DFT results

1. amorphous SiO₂ film surface with an areal OH density of 4.1/nm², HfCl4 adsorbed on a full inhibitor layer of HCOOH (bound by HCOOH + OH* → CHO2* + H2O; 4.1 per nm²), less one molecule per cell,, 10 Pa gas pressure, 1.45 nm² cell: transition-state theory on rev-vdW-DF2//r2SCAN+rVV10 (remark: not checked against measurements; one patch of a glass that a learned potential made; the slab has a lower form; with estimated vibrations) log10 of the equilibrium fractional coverage by the intact molecule, ignoring reactions (250 °C) -5.1
2. clean ruthenium (0001) surface, tetrakis(dimethylamido)titanium adsorbed on a full inhibitor layer of bis(dimethylamino)dimethylsilane (bound by SiMe2(NMe2)2 → SiC6H17N2* + ½ H2; 1.9 per nm²), less one molecule per cell,, 10 Pa gas pressure, 1.57 nm² cell: transition-state theory on optB88-vdW//r2SCAN+rVV10 (remark: not checked against measurements; it binds more strongly between the inhibitors; rates may be too high at low temperature; with estimated vibrations) log10 of the equilibrium fractional coverage by the intact molecule, ignoring reactions (250 °C) -3.0
3. clean tungsten (110) surface, HfCl4 adsorbed on a full inhibitor layer of CF3COOH (bound by CF3COOH → C2OF3* + O* + ½ H2; 3.4 per nm²), 10 Pa gas pressure, 1.48 nm² cell: transition-state theory on optB88-vdW//r2SCAN+rVV10 (remark: not checked against measurements; with estimated vibrations) log10 of the equilibrium fractional coverage by the intact molecule, ignoring reactions (250 °C) -3.7